{"compound": "wurtzite GaN with B on 16.7% of the cation sites", "system": "(0001) film at -3% biaxial strain, one quasi-random Ga40B8N48 cell, single domain", "method": "LDA", "remark": "the same calculation in r2SCAN+rVV10 missed its lab check", "clamped-film piezoelectric coefficient d33,f along the film normal [pm/V]": -0.47}
{"compound": "Ba-substituted polar orthorhombic ZrO₂ with Ba on 3.12% of cation sites and 1.56% of the O sites vacant to compensate it", "system": "one Zr₃₁BaO₆₃ quasi-random supercell as a single-domain (001) film, equibiaxial strain of +3%, Voigt axes set with 1 on the long axis and 3 on the polarization vector counted from the fluorite structure", "method": "r²SCAN+rVV10", "remark": "not checked against measurements", "clamped-film piezoelectric coefficient d33,f along the film normal [pm/V]": -8.67}